Simulation summary

Crystal	Symmetry	Case	Method	Remark	Result
MoTiN₂	Pmm2	-	r2SCAN meta-GGA	-	D(E) averaged from about 0.2 eV below to about 0.2 eV above EF 0.060 states/eV per atom
Ni₂MnB₂O₆	Pnnm	-	PBE+U	-	maximum local spin moment 4.620 μB
Fe4CoPdNi2	P4/mmm	-	EAM (force field)	doubtful: it relaxed to a cell whose proportions differ from the given one's by over 8%	C44 107.9 GPa; Poisson's ratio (Hill) 0.347; speed of sound (longitudinal, polycrystalline) 5.119 km s⁻¹; isotropic aggregate VS 2.479 km s⁻¹; θD from the mean sound velocity 363.2 K
GeSi₁₁	Pmm2	-	GLLB-SC	-	hole effective mass mh* harmonically averaged over directions 0.226 m₀
Sn₂CdMgO₆	R3	-	SevenNet-l3i5+D3(BJ) (machine-learned potential)	-	Voigt–Reuss–Hill shear modulus 58.21 GPa; VRH Young's modulus 153.3 GPa; C11 262.1 GPa; C12 128.9 GPa; C13 82.23 GPa; C33 181.5 GPa
Ge₂Sc₂SeTe₄	Cm	-	MACE-MPA-0 (machine-learned potential)	-	formation energy from the elements -0.74 eV atom⁻¹
NiCo₂Ag	Pmm2	-	DFT (PBE)	-	net magnetization 1.01 μB/atom
HgCdTe₂	P3m1	at 1 GPa	DFT-LDA	-	V/N 32.7 A^3/atom